Compound	Space group	Case	Method	Theoretical bandgap [eV]
AgInSe2	-	(11-20) film, about 9 Å thick, orientation given in the ordered crystal's axes, with sulfur in place of the outermost selenium	HISS	1.79
Sc2TiRu3Si3 (010)	Amm2, orthorhombic	17.4 Å thick film	DFT-HSE06	0.00